Formula, Space group, Method, Result
Ag1 Ba1 In1, C2/m, r2SCAN meta-GGA, number of electrons in occupied 5p states per Ba atom 6.0; normalized first moment of the occupied Ba 5p projected density of states about EF -14.04 eV; number of electrons in occupied 4d states per Ag atom 9.9; normalized first moment of the occupied Ag 4d projected density of states about EF -4.74 eV; number of electrons in occupied 5s states per In atom 1.5; normalized first moment of the occupied In 5s projected density of states about EF -5.29 eV
PtF4, P212121, r2SCAN meta-GGA, number of electrons in occupied 5d states per Pt atom 7.4; DOS-weighted average of E − E_VBM over occupied Pt 5d states -3.53 eV; number of electrons in occupied 2p states per F atom 5.5; DOS-weighted average of E − E_VBM over occupied F 2p states -3.77 eV
Ba1 In2 Pt3, P6/mmm, r2SCAN meta-GGA, number of electrons in occupied 5p states per In atom 2.3; normalized first moment of the occupied In 5p projected density of states about EF -3.66 eV
F3 H4 Mn1 N1, Pnma, r2SCAN+U, number of electrons in occupied 2p states per N atom 4.2; DOS-weighted average of E − E_VBM over occupied N 2p states -7.99 eV; number of electrons in occupied 1s states per H atom 0.4; DOS-weighted average of E − E_VBM over occupied H 1s states -8.07 eV; number of electrons in occupied 3d states per Mn atom 5.1; DOS-weighted average of E − E_VBM over occupied Mn 3d states -1.57 eV
Bi1 Hf1 Pd2, P4/mmm, r2SCAN meta-GGA, number of electrons in occupied 5d states per Hf atom 2.8; normalized first moment of the occupied Hf 5d projected density of states about EF -3.26 eV; number of electrons in occupied 4d states per Pd atom 9.2; normalized first moment of the occupied Pd 4d projected density of states about EF -3.77 eV; number of electrons in occupied 6s states per Bi atom 1.8; normalized first moment of the occupied Bi 6s projected density of states about EF -11.10 eV
Ba1 Ni1 O4 Pd1, Imma, r2SCAN+U, number of electrons in occupied 2p states per O atom 5.1; DOS-weighted average of E − E_VBM over occupied O 2p states -3.17 eV
Co2 H6 Pa1 V1, R-3m, r2SCAN meta-GGA, number of electrons in occupied 6d states per Pa atom 3.1; normalized first moment of the occupied Pa 6d projected density of states about EF -4.78 eV; number of electrons in occupied 5f states per Pa atom 1.8; normalized first moment of the occupied Pa 5f projected density of states about EF -1.85 eV; number of electrons in occupied 3d states per V atom 3.9; normalized first moment of the occupied V 3d projected density of states about EF -2.46 eV
Ag3 Al6 Ga1, P-3m1, r2SCAN meta-GGA, number of electrons in occupied 3p states per Al atom 2.2; normalized first moment of the occupied Al 3p projected density of states about EF -4.34 eV
C8H14N4OS, P-1, r2SCAN+rVV10, number of electrons in occupied 2p states per N atom 3.3; DOS-weighted average of E − E_VBM over occupied N 2p states -4.45 eV; number of electrons in occupied 3p states per S atom 3.8; DOS-weighted average of E − E_VBM over occupied S 3p states -2.68 eV
cesium tetrachlorocobaltate(II), Pnma, r2SCAN+U+rVV10, number of electrons in occupied 5p states per Cs atom 6.0; DOS-weighted average of E − E_VBM over occupied Cs 5p states -6.43 eV; number of electrons in occupied 3d states per Co atom 7.2; DOS-weighted average of E − E_VBM over occupied Co 3d states -2.68 eV; number of electrons in occupied 3p states per Cl atom 5.7; DOS-weighted average of E − E_VBM over occupied Cl 3p states -1.58 eV
Cs2 H3 O8 P1 Se1, P21/c, r2SCAN meta-GGA, number of electrons in occupied 5p states per Cs atom 6.0; DOS-weighted average of E − E_VBM over occupied Cs 5p states -5.32 eV; number of electrons in occupied 1s states per H atom 0.4; DOS-weighted average of E − E_VBM over occupied H 1s states -7.46 eV; number of electrons in occupied 3p states per P atom 1.1; DOS-weighted average of E − E_VBM over occupied P 3p states -5.28 eV
C22H20CuN4O6, P-1, r2SCAN+rVV10, number of electrons in occupied 2p states per C atom 2.6; DOS-weighted average of E − E_VBM over occupied C 2p states -5.40 eV; number of electrons in occupied 2p states per O atom 4.5; DOS-weighted average of E − E_VBM over occupied O 2p states -4.10 eV